Simulation summary

r2SCAN run on Nb4Ir4Ga2BiSb in I-4, #82 (remark: doubtful) finished: average electron effective mass = 0.27 m_e
HSE06 run on Zr3ZnGa3Ge2 in P-62m, #189 finished: electronic DOS in a window of about ±0.2 eV centered on the Fermi energy = 0.412 states/eV per atom
PET-MAD-S 1.6 (machine-learned potential) run on Ga2Al2AsSb3 in P3m1, #156, +2% biaxial strain in the (11-20) plane finished: lowest zone-center optical phonon frequency (negative if imaginary) = 42.91 1/cm
PBEsol run on yttrium selenide fluoride (YSeF) in P63mc, #186 finished: bulk modulus = 75 GPa
MS1 run on LiAg2Si in Fm-3m finished: atomic volume = 14.8 Å^3/atom
r2SCAN run on SrSn4Se5 in Immm, #71 finished: calculated lowest direct bandgap = 0.420 eV
HSE06 run on ScInN2 in C2/m, #12, +1.2% uniaxial strain along [001] finished: calculated E_g = 2.59 eV
HISS run on La2MgZnN in P4/mmm, #123, at 4.5 GPa (remark: without LO-TO splitting) finished: highest-frequency Γ mode without LO–TO splitting = 580 1/cm
PBEsol run on Zr2WMo in P4mm, #99 finished: E_f = 0.02 eV per atom
MACE-MPA-0+D3(BJ) (machine-learned potential) run on K2Li3I5 in C2/m, #12 finished: lowest zone-center optical phonon frequency (negative if imaginary) = 33.27 1/cm
HSE06 run on GdCuOSe in P4/nmm, +1.5% uniaxial strain along [100] finished: calculated E_g = 2.22 eV
r2SCAN run on Ba2ZnTe2F2 in P-4m2, #115, +2.25% shear strain between [001] and [100] finished: calculated E_g = 1.95 eV
r2SCAN run on Al3AsSb2 in P3m1, #156, -0.8% biaxial strain in the (0001) plane (remark: without LO-TO splitting) finished: highest-frequency Γ mode without LO–TO splitting = 363 1/cm
HSE06 run on LaCr2Si2C in P4/mmm, #123, +0.5% uniaxial strain along [001] finished: lowest zone-center optical phonon frequency (negative if imaginary) = 169.3 1/cm
r2SCAN+D3(BJ) run on Ag2InGaO4 in P-6m2 finished: atomic volume = 13.2 Å^3/atom
r2SCAN run on Ta2WMo in P4mm finished: phonon-limited in-plane resistivity ρ_ab at 300 K = 5.716 uOhm cm, ρ_ph(300 K) along c = 6.488 uOhm cm, total EPC strength λ = 0.300, electron MFP at 300 K = 13.38 nm
PET-OMat-S (machine-learned potential) run on KIrS2 in R-3m, #166 (remark: without LO-TO splitting) finished: highest-frequency Γ mode without LO–TO splitting = 330 1/cm
HISS run on InGaAs2 in Cm, #8, +0.75% biaxial strain in the (001) plane finished: calculated lowest direct bandgap = 1.050 eV, energy relative to the unstrained structure = 1.138 meV per atom, direction-averaged in-plane stress σ_ip (positive for tension) = 0.959 GPa; vs experiment: Ga0.5In0.5As (alloy, F-43m): band gap 0.72 eV (polycrystal, 300 K, direct, n = 5e16 to 2.5e18 cm-3, photoconductivity)
PBEsol run on HfSi3C4 in P-4m2, #115 (remark: doubtful) finished: static dielectric constant = 14.0
MACE-MPA-0 (machine-learned potential) run on Nb4WMo in P-3m1, #164 finished: atomic volume = 17.4 Å^3/atom
HSE06 run on Pb2Sn2SeTe3 in R3m, #160, +0.5% biaxial strain in the (0001) plane (remark: doubtful: the cells may differ in a second way, such as a distortion that only some of them made, so their differences needn't come from the stated change) finished: lowest zone-center optical phonon frequency (negative if imaginary) = -39.71 1/cm
LDA run on Rb2CdO2 in Ibam, #72 finished: average electron effective mass = 0.31 m_e
OFR2 run on HfNb2N in P4/nmm, +3% biaxial strain in the (001) plane, other dimensions held finished: energy relative to the unstrained structure = 34.98 meV per atom, direction-averaged in-plane stress σ_ip (positive for tension) = 11.93 GPa
r2SCANh run on MgCdSTe in P3m1, #156 finished: calculated E_g = 1.69 eV